formula  symmetry  system  method  remark  result
reaction IrH(PF3)4(g) + 5 Al(CH3)3(g) + 13 H2(g) → IrAl(s) + 4 AlF3(g) + 15 CH4(g) + 4 PH3(g)  -  -  r²SCAN+rVV10//rev-vdW-DF2  this method missed its lab check, putting depositions too far uphill  electronic contribution to the reaction energy -19.47 eV; Gibbs free energy change at 200 °C for gaseous reactants and products each at 1 bar -20.41 eV; Gibbs free energy change at 300 °C for gaseous reactants and products each at 1 bar -20.86 eV; Gibbs free energy change at 400 °C for gaseous reactants and products each at 1 bar -21.23 eV
CH3CHCHC* -> CH2CHCHC* + H* on γ-TiAl(110) with Al termination  -  -  harmonic transition-state theory on RPBE//rev-vdW-DF2  -  decadic logarithm of the forward rate coefficient in s⁻¹ at 200 °C -1.4; decadic logarithm of the forward rate coefficient in s⁻¹ at 300 °C 1.0; decadic logarithm of the forward rate coefficient in s⁻¹ at 400 °C 2.7; log10 of the reverse rate coefficient in s⁻¹ per surface site at 300 °C, for unit coverages of the reacting species 1.9
gas-phase dissociative ionization e⁻ + pyrrolidine → C4H8N (SMILES [CH]1CCCN1) + H⁺ + 2 e⁻  -  -  CCSD(T)//ωB97X-D3(BJ)  -  thermochemical threshold at 0 K 17.44 eV
β-silicon nitride  -  Y-for-Si substitution (Y_Si), total spin moment of 1 μB in the -2 charge state and 0 μB in the -3 charge state, with a metastable structure in the -2 charge state  HISS  one charge is never the lowest (negative U); this method missed its lab check  (3-/2-) triple acceptor level above the valence band 5.59 eV; (3-/2-) triple acceptor level below the conduction band 1.03 eV
SiHCl3 adsorbed on bare CoSi2(111), ending in a Si-Co-Si trilayer  -  coverage 0.91 per nm², reacted: split into SiCl2 (on Co and Si), H (on Si) and Cl (on Co and Si), 1 Si-H and 1 Si-Cl bonds opened  rev-vdW-DF2  not checked against measurements; other products may be lower  adsorption energy with surface reaction, referenced to the gas-phase molecule (exothermic negative) -1.12 eV
isolated manganese atom adsorbed on pristine monoclinic HfO2(-111)  -  not reacted with the substrate  HSE06+D3(BJ)//r²SCAN+rVV10  the same calculation in r2SCAN+rVV10 missed its lab check; rests on an intact structure that is metastable against reacting with the surface  atomic binding energy to the surface, referenced to the atom in vacuum (positive if bound) 1.28 eV
Cu(111) (clean surface)  -  reaction AlMe3 → AlMe2* + Me* (AlMe3 = trimethylaluminium) at a full inhibitor layer of acetic acid (bound by AcOH → C2H3O2* + ½ H2; 6.7 per nm²), less one molecule per cell,, A = 1.48 nm² per cell  optB88-vdW//r²SCAN+rVV10  not checked against measurements; from a constrained structure, not a true saddle; the inhibitors move aside, over an unknown barrier; the true top may be higher  E_TS − E(separated reactants) -0.19 eV; activation energy from the adsorbed state 0.83 eV; transition-state energy difference between the inhibited and uninhibited surfaces (inhibited − uninhibited, each at its best site) 0.36 eV
zinc-blende Si0.5Ge0.5  F-43m, #216  silicon–germanium divacancy (V_Si–V_Ge), an ordered alloy, charge +1, spin 1/2, about Cs symmetry, nucleus: Si with 3 Ge at 2.39 to 2.40 Å, with the most spin  hybrid DFT (HSE06)  the isotropic part lacks core polarization  ²⁹Si Fermi contact term -277 MHz; anisotropic ²⁹Si hyperfine constant b (A∥ = a + 2b) -46.8 MHz